First-principles data

Calculations on hexagonal LiSe (space group P6_3/mmc) with MACE-MPA-0 (machine-learned potential) yield a C44 of 5.84 GPa and a polycrystalline Poisson's ratio ν (Hill average) of 0.345.

Calculations on trigonal Na2MoF6 (space group P-31m) with PET-OMat-S (machine-learned potential) yield a C44 of 28.89 GPa, a polycrystalline Poisson's ratio ν (Hill average) of 0.284, a longitudinal acoustic velocity (polycrystalline average) of 4.669 km s⁻¹, a polycrystalline shear wave velocity of 2.562 km s⁻¹ and a Debye characteristic temperature from elastic data of 351.0 K.

Calculations on rhombohedral CsBiSe2 (space group R3m) with PET-MAD-S 1.6 (machine-learned potential) yield a C44 of 19.16 GPa, a polycrystalline Poisson's ratio ν (Hill average) of 0.271, a longitudinal acoustic velocity (polycrystalline average) of 3.023 km s⁻¹, a polycrystalline shear wave velocity of 1.695 km s⁻¹ and a Debye characteristic temperature from elastic data of 172.8 K.

With PET-OMat-S (machine-learned potential), we obtain for tetragonal Al2BP2As (space group I-4m2) a C44 of 59.60 GPa, a polycrystalline Poisson's ratio ν (Hill average) of 0.262, a HV (empirical estimate) of 7.917 GPa, a longitudinal acoustic velocity (polycrystalline average) of 7.309 km s⁻¹, a polycrystalline shear wave velocity of 4.152 km s⁻¹ and a Debye characteristic temperature from elastic data of 521.0 K.

Calculations on tetragonal Ca2IrO4 (space group I4/mmm) with SevenNet-l3i5 (machine-learned potential) yield a C44 of 48.17 GPa, a polycrystalline Poisson's ratio ν (Hill average) of 0.346, a longitudinal acoustic velocity (polycrystalline average) of 6.056 km s⁻¹, a polycrystalline shear wave velocity of 2.938 km s⁻¹ and a Debye characteristic temperature from elastic data of 416.9 K.

With PET-OMat-S (machine-learned potential), we obtain for La4AsSe3 (space group R-3m) a C44 of 51.39 GPa, a polycrystalline Poisson's ratio ν (Hill average) of 0.303, a longitudinal acoustic velocity (polycrystalline average) of 4.121 km s⁻¹, a polycrystalline shear wave velocity of 2.190 km s⁻¹ and a Debye characteristic temperature from elastic data of 237.8 K.

With PET-OMat-S (machine-learned potential), we obtain for trigonal CaCu2AsSb (space group P3m1) a C44 of 26.06 GPa, a polycrystalline Poisson's ratio ν (Hill average) of 0.352, a longitudinal acoustic velocity (polycrystalline average) of 3.762 km s⁻¹, a polycrystalline shear wave velocity of 1.796 km s⁻¹ and a Debye characteristic temperature from elastic data of 216.0 K.

With PET-OMat-S (machine-learned potential), we obtain for hexagonal MgTiTe2 (space group P6_3/mmc) (on the lattice of MgZrTe2) a C44 of 29.83 GPa, a polycrystalline Poisson's ratio ν (Hill average) of 0.235, a longitudinal acoustic velocity (polycrystalline average) of 3.854 km s⁻¹, a polycrystalline shear wave velocity of 2.268 km s⁻¹ and a Debye characteristic temperature from elastic data of 254.9 K.

Calculations on tetragonal Ag9Au (space group P4/m) with SevenNet-0 (machine-learned potential) yield a C44 of 19.58 GPa, a polycrystalline Poisson's ratio ν (Hill average) of 0.424, a longitudinal acoustic velocity (polycrystalline average) of 3.270 km s⁻¹, a polycrystalline shear wave velocity of 1.186 km s⁻¹ and a Debye characteristic temperature from elastic data of 152.7 K.

With SevenNet-l3i5 (machine-learned potential), we obtain for tetragonal FeCo2PdNi4 (space group P-4m2) a C44 of 121.5 GPa, a polycrystalline Poisson's ratio ν (Hill average) of 0.319, a longitudinal acoustic velocity (polycrystalline average) of 5.844 km s⁻¹, a polycrystalline shear wave velocity of 3.011 km s⁻¹ and a Debye characteristic temperature from elastic data of 444.7 K.

Calculations on tetragonal TaW6Al (space group P4/mmm) with MACE-MPA-0 (machine-learned potential) yield a C44 of 95.27 GPa, a polycrystalline Poisson's ratio ν (Hill average) of 0.349, a longitudinal acoustic velocity (polycrystalline average) of 5.005 km s⁻¹, a polycrystalline shear wave velocity of 2.410 km s⁻¹ and a Debye characteristic temperature from elastic data of 319.4 K.

With MACE-MPA-0 (machine-learned potential), we obtain for tetragonal ZrFeSi (space group P4/nmm) (on the lattice of LuFeSi) a C44 of 57.12 GPa, a polycrystalline Poisson's ratio ν (Hill average) of 0.231, a longitudinal acoustic velocity (polycrystalline average) of 4.950 km s⁻¹, a polycrystalline shear wave velocity of 2.928 km s⁻¹ and a Debye characteristic temperature from elastic data of 376.1 K.

With PET-OMat-S (machine-learned potential), we obtain for tetragonal TiNi2Al5 (space group I4/mmm) a C44 of 94.87 GPa, a polycrystalline Poisson's ratio ν (Hill average) of 0.224, a longitudinal acoustic velocity (polycrystalline average) of 7.263 km s⁻¹, a polycrystalline shear wave velocity of 4.334 km s⁻¹ and a Debye characteristic temperature from elastic data of 593.7 K.

Calculations on tetragonal MnNi5Cu2 (space group I4/mmm) with MACE-MPA-0 (machine-learned potential) yield a C44 of 114.4 GPa, a polycrystalline Poisson's ratio ν (Hill average) of 0.292, a longitudinal acoustic velocity (polycrystalline average) of 5.625 km s⁻¹, a polycrystalline shear wave velocity of 3.048 km s⁻¹ and a Debye characteristic temperature from elastic data of 449.2 K.

With SevenNet-l3i5+D3(BJ) (machine-learned potential), we obtain for tetragonal BaCa2GaO4F (space group I4/mcm) a C44 of 58.51 GPa, a polycrystalline Poisson's ratio ν (Hill average) of 0.251, a longitudinal acoustic velocity (polycrystalline average) of 6.005 km s⁻¹, a polycrystalline shear wave velocity of 3.464 km s⁻¹ and a Debye characteristic temperature from elastic data of 477.1 K.

Calculations on tetragonal CaIr2In2 (space group I4/mmm) (started as Fmmm) with MACE-MPA-0 (machine-learned potential) yield a C44 of 20.54 GPa, a polycrystalline Poisson's ratio ν (Hill average) of 0.387, a longitudinal acoustic velocity (polycrystalline average) of 3.445 km s⁻¹, a polycrystalline shear wave velocity of 1.482 km s⁻¹ and a Debye characteristic temperature from elastic data of 177.3 K.

Calculations on tetragonal W4Ni (space group I4/m) with EAM (force field) yield a C44 of 129.1 GPa, a polycrystalline Poisson's ratio ν (Hill average) of 0.277, a longitudinal acoustic velocity (polycrystalline average) of 4.724 km s⁻¹, a polycrystalline shear wave velocity of 2.622 km s⁻¹ and a Debye characteristic temperature from elastic data of 350.6 K.

With SevenNet-l3i5 (machine-learned potential), we obtain for trigonal HgZrF6 (space group P-31c) a C44 of 16.38 GPa, a polycrystalline Poisson's ratio ν (Hill average) of 0.114, a longitudinal acoustic velocity (polycrystalline average) of 2.251 km s⁻¹, a polycrystalline shear wave velocity of 1.486 km s⁻¹ and a Debye characteristic temperature from elastic data of 184.4 K.

With MACE-MPA-0 (machine-learned potential), we obtain for tetragonal MgCoAgIn (space group P-42m) a C44 of 56.51 GPa, a polycrystalline Poisson's ratio ν (Hill average) of 0.339, a longitudinal acoustic velocity (polycrystalline average) of 4.073 km s⁻¹, a polycrystalline shear wave velocity of 2.010 km s⁻¹ and a Debye characteristic temperature from elastic data of 261.8 K.

Calculations on Ti2FeCoSb2 (space group R3m) with SevenNet-0 (machine-learned potential) yield a C44 of 41.22 GPa, a polycrystalline Poisson's ratio ν (Hill average) of 0.346, a longitudinal acoustic velocity (polycrystalline average) of 4.831 km s⁻¹, a polycrystalline shear wave velocity of 2.341 km s⁻¹ and a Debye characteristic temperature from elastic data of 304.0 K.

Calculations on rhombohedral cesium hexafluoroiodate(V) (space group R-3m) with DFT (PBEsol) yield a C44 of 2.62 GPa, a polycrystalline Poisson's ratio ν (Hill average) of 0.360, a longitudinal acoustic velocity (polycrystalline average) of 1.941 km s⁻¹, a polycrystalline shear wave velocity of 0.909 km s⁻¹ and a Debye characteristic temperature from elastic data of 111.1 K.

With DFT (PBEsol), we obtain for RbTaI6 (space group R-3m) (remark: doubtful: it relaxed to a cell whose proportions differ from the given one's by over 8%) a C44 of 6.40 GPa.

With PET-OMat-S (machine-learned potential), we obtain for tetragonal PdFe2CoNi (space group P4mm) a C44 of 101.9 GPa, a polycrystalline Poisson's ratio ν (Hill average) of 0.353, a longitudinal acoustic velocity (polycrystalline average) of 5.079 km s⁻¹, a polycrystalline shear wave velocity of 2.418 km s⁻¹ and a Debye characteristic temperature from elastic data of 351.2 K.

With PET-MAD-S 1.6 (machine-learned potential), we obtain for In4Ga2Sb3As3 (space group P-4m2) a C44 of 35.17 GPa, a polycrystalline Poisson's ratio ν (Hill average) of 0.278, a HV (empirical estimate) of 3.983 GPa, a longitudinal acoustic velocity (polycrystalline average) of 3.928 km s⁻¹, a polycrystalline shear wave velocity of 2.178 km s⁻¹ and a Debye characteristic temperature from elastic data of 233.6 K.